Calculated properties

According to PW6B95-D3(BJ)//ωB97X-D3(BJ), the reaction HfI<sub>4</sub>(g) + SiH<sub>3</sub>N(CH<sub>3</sub>)<sub>2</sub>(g) → Hf(N(CH<sub>3</sub>)<sub>2</sub>)I3(g) + SiH<sub>3</sub>I(g) (ligand exchange) (remark: not checked against measurements) has a 298 K activation enthalpy for the singlet channel measured from the separated-reactant asymptote of 25.2 kJ/mol.
According to DFT (PBEsol), Ag adatom on Ag(1 ML)/Pt(111), pseudomorphic (remark: the same calculation in r2SCAN+rVV10 missed its lab check on metal adatoms; the added element's arrangement is assumed) has an energy change on adsorbing an isolated atom on the surface (negative if bound) of -2.486 eV.
At the hybrid DFT (HSE06) level, polar orthorhombic (Pca21) Hf0.75Zr0.25O2 with Sr on 3.12% of the cation sites and compensating vacancies on 1.56% of the O sites (stress-free, one quasi-random Hf23Zr8SrO63 cell, single domain, axis 1 the long one and 3 along the polarization as counted from fluorite) (remark: not checked against measurements) shows an elastic tensor component C<sub>11</sub> of 356 GPa, an elastic tensor component C<sub>22</sub> of 393 GPa, an elastic tensor component C<sub>33</sub> of 391 GPa, an elastic tensor component C<sub>23</sub> of 126 GPa, an elastic tensor component C<sub>13</sub> of 104 GPa and an elastic tensor component C<sub>12</sub> of 136 GPa.
At the PBEsol + Boltzmann transport with a constant relaxation time level, SrMgPt (Pnma) (at the r2SCAN equilibrium geometry, lattice constants ordered b < a < c) (remark: the same calculation in r2SCAN missed its lab check on Hall coefficients for a constant mean free path; the mean Hall coefficient's sign depends on the scattering that is assumed) shows an ordinary Hall coefficient R<sub>0</sub> at 295 K in a weak field parallel to a (negative for electron-like carriers) of -1.09 ×10⁻¹⁰ m³/C, an ordinary low-field Hall coefficient R<sub>H</sub> for B ∥ b at 295 K (negative for electrons) of 4.93 ×10⁻¹⁰ m³/C, an ordinary part of the weak-field Hall coefficient at 295 K for H//c (R<sub>H</sub> < 0 if electron-like) of -0.718 ×10⁻¹⁰ m³/C and a low-field ordinary Hall constant at 295 K, averaged over field directions (positive if hole-like) of 1.04 ×10⁻¹⁰ m³/C.
At the HSE06 ΔSCF level, an O atom (bonded to 2 Si at 1.62 to 1.67 Å with an angle of 129°; 5.1 Å from the defect's centre; 0.8 Å into the amorphous SiO2 from the interface) at interstitial H (charge -1; 0.7 Å into the amorphous SiO2 from the interface) in a stack of SiO<sub>2</sub>/Si<sub>0.75</sub>Ge<sub>0.25</sub>(001) strained to Si (remark: atoms' shifts narrowly missed their lab check; one small model of the interface; the alloy is an ordered stand-in) shows an O 1s core-electron binding energy shift (ΔCEBE), zeroed at the interior average of the amorphous SiO<sub>2</sub> film without the defect of -1.58 eV.
At the r2SCAN+rVV10 on rescaled rev-vdW-DF2 geometries level, an interstitial H atom just below the stepped (321) surface of molybdenum (1.8 H atoms/nm², lowest-energy site 2.15–4.3 Å below the surface) (remark: the same calculation in rev-vdW-DF2 missed its lab check on pure metals) shows an absorption energy of H relative to ½ H<sub>2</sub>(g) (negative = exothermic) of 0.51 eV and an energy relative to the H adatom of 1.39 eV.
According to ωB97X-D3(BJ), gaseous c-C5H10⁺ (doublet, cation of: cyclopentane) has a least positive Hirshfeld partial charge among the CH<sub>2</sub> groups of 0.11 e, a most positive Hirshfeld fragment charge of any CH<sub>2</sub> unit of 0.32 e, a lowest spin population on any one CH<sub>2</sub> group from Hirshfeld analysis of 0.05 and a highest Hirshfeld spin population among the CH<sub>2</sub> groups of 0.41.
At the LAK on r2SCAN geometries level, an O atom (bonded to 2 In, 1 Ga and 1 Zn; 3.42 Å from the defect) at an O vacancy holding one H (charge +1; as H on metal; the missing O was bonded to 1 In and 3 Zn; nearest metals In at 2.0 Å, Zn at 2.1 Å, Zn at 2.2 Å, Zn at 2.7 Å and Zn at 3.2 Å) in a-InGaZnO (In:Ga:Zn = 3:1:1) (remark: such values missed their lab check; a learned potential made the glass) shows a NQCC C_Q for ¹⁷O of 2.51 MHz.
According to DD-PBE0 on HSE06 geometries, a nearest-neighbor V<sub>Si</sub>–C<sub>Si</sub> pair in 4H-silicon carbide (4H polytype, charge -1, spin 3/2, on the hexagonal site of Si and the quasi-cubic site of Si, about Cs symmetry, nucleus: C with 3 Si at 1.82 to 1.84 Å, 3.41 Å from the atom with the most spin, mean of 2 alike) has a ¹³C Fermi contact term a of 39.0 MHz, a ¹³C anisotropic hyperfine parameter b (A∥ = a + 2b) of 16.0 MHz and an integrated spin magnetization in the atom's Voronoi volume of 0.552 electrons.
According to ωB97M-V//ωB97X-D3(BJ), the gas-phase ion-pair formation e⁻ + GeH3(OMe) → GeH3⁻ + OCH3⁺ (rearranged) + e⁻ (remark: not checked against measurements) has a thermodynamic threshold energy at 0 K of 9.17 eV.
According to binary-encounter-Bethe (BEB) theory on Hartree-Fock orbitals with an ωB97M-V threshold, gaseous Ir(MeCp)(C4H6) (name: (butadiene)(methylcyclopentadienyl)iridium) (remark: not checked against measurements; Hartree-Fock's electronic state may differ from DFT's) has a total electron impact ionisation cross-section at 8 eV of 0.217 Å², a total electron impact ionisation cross-section at 10 eV of 1.03 Å², a total electron impact ionisation cross-section at 12 eV of 2.58 Å², a total electron impact ionisation cross-section at 15 eV of 5.50 Å², a total electron impact ionisation cross-section at 20 eV of 11.4 Å² and a total electron impact ionisation cross-section at 30 eV of 20.3 Å².
According to HSE06 on r2SCAN geometries, the coherent twin boundary on (111) in AlSb (F-43m) (a rotation twin, under 3% tensile strain along the plane's normal, counting the work against that constant stress) (remark: not checked against measurements) has a fault energy per unit area of 8.9 mJ/m².